We ran harmonic transition-state theory on RPBE//rev-vdW-DF2 on the reaction Ru(Me-amd)2(CO)2* → Ru(Me-amd)2(CO)* + CO* on Ru(0001) precovered with 5.0 O per nm² (1.59 nm² cell, Me-amd: N,N'-dimethylacetamidinate) (remark: may be too fast, as any rise to the separated fragments isn't counted) and found that its log10 of the reaction probability per collision from the gas (300 °C, if the layer doesn't block it) is -19.4.

When the reaction (CH3)3CNH2* → CH3C(CH2)(CH3)NH2* + H* on Mo(110) precovered with 5.3 I per nm² (1.12 nm² cell) is calculated with harmonic transition-state theory on RPBE//rev-vdW-DF2 (remark: any barrier to entering the layer is left out; may be too fast, as any rise to the separated fragments isn't counted), the log10 of the reaction probability per collision from the gas (300 °C, if the layer doesn't block it) is -22.5.